According to vdW-DF2, La2 O2 S1 Se1 (Cmc2₁) (remark: doubtful) has a hole mass (harmonic mean over directions) of 0.636 m_e.
According to r2SCAN+rVV10, an indium atom occupying an antimony lattice site in Rh$_7$Yb$_4$Sb$_6$ (No. 229) (1 in 24) has a density of states within about 0.4 eV of the Fermi level of 3.667 states/eV per atom.